Q: What does DFT-r2SCAN give for ErPt2Si2 (P4/nmm)?
A: The ε1 at 633 nm is -2.1 and the imaginary permittivity ε″ at 633 nm is 11.

Task: estimate the DFT-r2SCAN result for Y2CoGa8 intermetallic (P4/mmm).
Answer: absorption cross section per particle volume (C_abs/V) for a small sphere immersed in water, 400 to 700 nm 11 μm²/μm³ and absorption cross section per particle volume (C_abs/V) for a small sphere immersed in water, 700 to 1350 nm 3.8 μm²/μm³

Task: estimate the DFT-r2SCAN result for Nb6CoAs2 (niobium cobalt arsenide) (P-62m).
Answer: plasma frequency ωp 3.15 eV, root mean square (RMS) electron velocity on the Fermi surface 2.73 ×10⁵ m/s, λ × ρ0 14.5 ×10⁻¹⁶ Ω m², ωp,min 3.01 eV, largest principal value of ωp 3.41 eV and resistivity–mean free path product along the best axis 11.8 ×10⁻¹⁶ Ω m²

Q: What does r2SCAN+rVV10 give for NpPuBr5 (P21/m)?
A: The first-neighbor distance r(Np–Br) is 2.93 angstrom and the first-neighbor distance r(Pu–Br) is 2.99 angstrom.

Task: estimate the DFT-r2SCAN result for NiIr (R-3m).
Answer: principal component of the electric field gradient at the nickel site 1.76 ×10²¹ V/m², asymmetry parameter of the electric field gradient at Ni 0.00, unsigned quadrupole coupling constant (QCC) of Ni 6.88 MHz and highest nuclear quadrupole resonance frequency of nickel 3.44 MHz

Q: What does DFT-r2SCAN give for LiSrAlF6 (LiSAF)?
A: The me* (DOS) is 0.59 mₑ, the effective density of states for electrons at T = 300 K is 1.1e+19 cm⁻³, the spacing of the two lowest CBs is 1.06 eV, the mh* is 24 mₑ, the DOS effective mass m*_DOS (holes) is 32 mₑ and the Nv at 300 K is 4.6e+21 cm⁻³.

Q: What does r2SCAN+rVV10 shifted to the HSE06 gap give for Cs2HgPtCl6 (cesium mercury platinum chloride) (I4/mmm)?
A: The n∞ is 2.08, the ε∞ is 4.31, the real part of the complex refractive index at 589 nm is 2.31, the zero-frequency electronic birefringence Δn(0) is 0.353, the optical birefringence at 589 nm is 0.737 and the photon energy at which the direct absorption coefficient reaches 1 μm⁻¹ is 2.48 eV.

Task: estimate the DFT-HSE06 result for Ag2MnGeS4 (I-42m).
Answer: calculated Eg^dir 1.94 eV